Calculated properties

Q: What does r²SCAN+rVV10 give for the reaction Ca-O + H2O → Ca-OH + H-O of one molecule with one Ca-O bond in amorphous CaMgSi2O6 (at one 2.36 Å bond picked as typical, with the attacked Ca bonded to 6 O, and the leaving O to 1 Si, 1 Mg and 1 Ca at angles of 104° and 129° to the bond, with the molecule beside it, before it reacts) (remark: a learned potential made the glass; other bonds change too)?
A: The distance from the attacked Ca to the leaving O is 2.36 Å, the distance from the attacked Ca to the molecule's O is 2.68 Å, the distance from the molecule's O to the transferred H is 0.97 Å and the distance from the leaving O to the transferred H is 3.87 Å.